Calculated properties

When the NiAuSn$_2$ (11$\bar{2}$0) surface in P$\bar{3}$m1 (thickness t = 8.3 Å) is calculated with DFT (PBE), the surface energy is 0.86 J/m2. When the (001) surface of MnS2 in Pa-3 (11.0 Å film) is calculated with MACE-MPA-0 (machine-learned potential), the surface energy is 0.77 J/m2. We ran PET-OMat-S (machine-learned potential) on the MnPtSb (1 1 0) surface in F$\bar{4}$3m (thickness t = 4.4 Å) and found that its surface energy is 0.97 J/m2. We ran DFT (PBEsol) on the CoAuSi$_2$ (0 1 0) surface in Pmn2$_1$ (thickness t = 5.5 Å) (remark: doubtful: it includes the strain energy of another functional's geometry) and found that its surface energy is 1.58 J/m2. When the (100) surface of TiRuO4 in P-421m (4.7 Å film) is calculated with DFT-LDA (remark: doubtful: it includes the strain energy of another functional's geometry), the surface energy is 1.72 J/m2. When the rocksalt ScN (1 1 0) surface in Fm$\bar{3}$m (thickness t = 6.4 Å) is calculated with DFT-LDA (remark: doubtful: it includes the strain energy of another functional's geometry), the surface energy is 2.85 J/m2. When the Li$_2$AuNiO$_4$ (1 0 0) surface in I$\bar{4}$m2 (thickness t = 6.5 Å) is calculated with PW91, the surface energy is 0.43 J/m2. When the (11-20) surface of TiNbAlC in P-6m2 (6.1 Å film) is calculated with r2SCAN meta-GGA, the surface energy is 2.66 J/m2.